DFT results

Mg$_{3}$STe$_{2}$ in Cc, (001) plane strained biaxially by -0.75% by PET-MAD-S 1.6 (machine-learned potential) -> strain energy E$_{s}$ 0.856 meV atom⁻¹, average of the two in-plane principal stresses (tension taken as positive) -0.618 GPa
2H graphite (C), shear strain of +1.2% between the [11$\bar{2}$0] and [0001] directions by r2SCAN+rVV10 -> strain energy E$_{s}$ 0.020 meV atom⁻¹, shear stress σ$_{s}$ 0.063 GPa
GaMg$_{2}$Si in Amm2, ε = -2.25% along [100], all other strain components zero by SevenNet-l3i5 (machine-learned potential) -> strain energy E$_{s}$ 2.751 meV atom⁻¹, uniaxial stress (+ tensile, − compressive) -2.029 GPa
Cu$_{2}$LaLuO$_{2}$Se$_{2}$ in P4mm, (100) plane strained biaxially by +1% by DFT (r2SCAN) -> strain energy E$_{s}$ 1.770 meV atom⁻¹, average of the two in-plane principal stresses (tension taken as positive) 1.651 GPa
ordered In$_{0.8}$Ga$_{0.2}$P$_{0.4}$Sb$_{0.6}$ in R3m, (0001) plane strained biaxially by +1% by hybrid DFT (HSE06) -> strain energy E$_{s}$ 2.086 meV atom⁻¹, average of the two in-plane principal stresses (tension taken as positive) 1.095 GPa
Bi$_{4}$GeTe$_{7}$ in P$\bar{3}$m1, (0001) biaxial strain, ε$_{∥}$ = -3%, ε$_{⊥}$ = 0 by GFN1-xTB (tight binding) -> strain energy E$_{s}$ 26.33 meV atom⁻¹, average of the two in-plane principal stresses (tension taken as positive) -5.341 GPa
beta-cristobalite O$_{2}$Si in I$\bar{4}$2d, (110) biaxial strain, ε$_{∥}$ = +4.5%, ε$_{⊥}$ = 0 by DFT (r2SCAN) -> strain energy E$_{s}$ 16.76 meV atom⁻¹, average of the two in-plane principal stresses (tension taken as positive) 3.808 GPa
2H-S$_{2}$Sn in P$\bar{3}$m1, (0001) plane strained biaxially by -3% by r2SCAN+D3(BJ) -> strain energy E$_{s}$ 23.17 meV atom⁻¹, average of the two in-plane principal stresses (tension taken as positive) -5.593 GPa
HfO$_{6}$Sn$_{2}$ in P$\bar{3}$1m, -1.2% uniaxial deformation along [0001] by DFT (PBEsol) -> strain energy E$_{s}$ 0.806 meV atom⁻¹, uniaxial stress (+ tensile, − compressive) -1.765 GPa
Al$_{3}$Rh$_{2}$Ti in P4/mmm, (001) plane strained biaxially by -0.75% by PET-OMat-S (machine-learned potential) -> strain energy E$_{s}$ 1.176 meV atom⁻¹, average of the two in-plane principal stresses (tension taken as positive) -1.747 GPa
VW in Fd$\bar{3}$m, (111) plane strained biaxially by +0.75% by PET-OMat-S (machine-learned potential) -> strain energy E$_{s}$ 1.249 meV atom⁻¹, average of the two in-plane principal stresses (tension taken as positive) 1.821 GPa
ordered ZrMoAl$_{0.75}$Ga$_{0.25}$ in Amm2, (001) plane strained biaxially by +2.4% by DFT (r2SCAN) (remark: doubtful) -> strain energy E$_{s}$ 19.18 meV atom⁻¹
CsBi2F7 in Cmmm, +0.75% uniaxial strain along [001] by DFT (PBEsol) -> strain energy E$_{s}$ 0.445 meV atom⁻¹, uniaxial stress (+ tensile, − compressive) 0.976 GPa
BaF$_{6}$Ni in R$\bar{3}$m, ε = +2% along [1$\bar{1}$00], all other strain components zero by DFT (PBEsol) -> strain energy E$_{s}$ 1.208 meV atom⁻¹, uniaxial stress (+ tensile, − compressive) 1.358 GPa
Sn2SSeTe2 in P3m1, +2% biaxial strain in the (0001) plane by HSE06+D3(BJ) -> strain energy E$_{s}$ 6.558 meV atom⁻¹, average of the two in-plane principal stresses (tension taken as positive) 1.966 GPa
ordered Sn$_{0.5}$Ge$_{0.5}$Se$_{0.5}$Te$_{0.5}$ in R3m, (0001) plane strained biaxially by -1.5% by BEEF-vdW -> strain energy E$_{s}$ 2.711 meV atom⁻¹, average of the two in-plane principal stresses (tension taken as positive) -0.944 GPa
M-YTaO4 in C2/c, +3% uniaxial strain along [100], other dimensions held by DFT (r2SCAN) -> strain energy E$_{s}$ 8.846 meV atom⁻¹, uniaxial stress (+ tensile, − compressive) 7.250 GPa
PtTa in P4/nmm, (100) biaxial strain, ε$_{∥}$ = +3%, ε$_{⊥}$ = 0 by PET-OMat-S (machine-learned potential) -> strain energy E$_{s}$ 40.92 meV atom⁻¹, average of the two in-plane principal stresses (tension taken as positive) 12.03 GPa
ordered Hg$_{0.5}$Zn$_{0.5}$S$_{0.5}$Se$_{0.5}$ in P3m1, (0001) plane strained biaxially by +2% by Stillinger-Weber (force field) -> strain energy E$_{s}$ 6.745 meV atom⁻¹, average of the two in-plane principal stresses (tension taken as positive) 2.286 GPa
InNTi$_{3}$ in Pm$\bar{3}$m, (001) plane strained biaxially by -2% by r2SCAN+D3(BJ)-ATM+SOC (remark: doubtful) -> strain energy E$_{s}$ -3.680 meV atom⁻¹
ordered Cd$_{0.25}$Zn$_{0.75}$Te in P$\bar{4}$m2, (001) plane strained biaxially by -0.8% by DFT (LDA) -> strain energy E$_{s}$ 0.672 meV atom⁻¹, average of the two in-plane principal stresses (tension taken as positive) -0.465 GPa
CaGeO$_{3}$ perovskite in Pnma, (100) plane strained biaxially by -2.25% by r2SCAN+D3(BJ) -> strain energy E$_{s}$ 13.96 meV atom⁻¹, average of the two in-plane principal stresses (tension taken as positive) -9.973 GPa
AcAg$_{2}$BS$_{4}$ in I222, -2.4% uniaxial deformation along [100] by DFT (PBEsol) -> strain energy E$_{s}$ 2.427 meV atom⁻¹, uniaxial stress (+ tensile, − compressive) -1.685 GPa
S$_{8}$SnTi$_{2}$Zr in P2/m, (001) plane strained biaxially by +0.75% by r2SCAN+D3(BJ) -> strain energy E$_{s}$ 1.206 meV atom⁻¹, average of the two in-plane principal stresses (tension taken as positive) 1.204 GPa